Computed values

| crystal | method | intrinsic activation energy of the surface step, from the adsorbed reactant [eV] |
|---|---|---|
| CH₃CCHC* → CH₂CCHC* + H* on Al/Ru-terminated RuAl(110) | RPBE//rev-vdW-DF2 | 0.41 |